Computed values

* BaCa7Ta12O38 (No. 146): r²SCAN calculated energy gap 3.28 eV
* ordered Hf0.5Zr1.5C (No. 164), dilute Si solute: r²SCAN enthalpy of solution of Si substituting for C -0.05 eV, C-site substitutional solution enthalpy of Si at solute saturation 2.41 eV, volume change per Si atom substituting for C 10.2 Å^3
* LaNiIn4 (112) surface (No. 63): r²SCAN r²SCAN adsorption energy of H -0.59 eV, r²SCAN adsorption energy of S -1.91 eV, E_ads(H) − E_ads(S) (r2SCAN) 1.32 eV
* Ta4FeGe (P4/mcc): r²SCAN formation energy from the elements -0.20 eV atom⁻¹
* Ag8Cd4MnSn3Se12S4 (No. 8): r2SCAN+rVV10 ρ 5.56 g/cm3, energy above the convex hull of competing phases 52 meV/atom, cohesion energy 3.18 eV atom⁻¹, DOS(EF) 0.17 per eV per atom
* spinel CdIn2O4: HSE06 calculated energy gap 2.57 eV
* Cu2GeSeS2 (No. 44), neutral copper vacancy defect: r²SCAN change in net magnetic moment per vacancy 0.00 Bohr magnetons
* YCrB4 (No. 55): GGA-PBEsol ρ 5.35 g/cm3, energy above the convex hull of competing phases -86 meV/atom; vs observed: density 5.14 g/cm³ (YCrB4 type)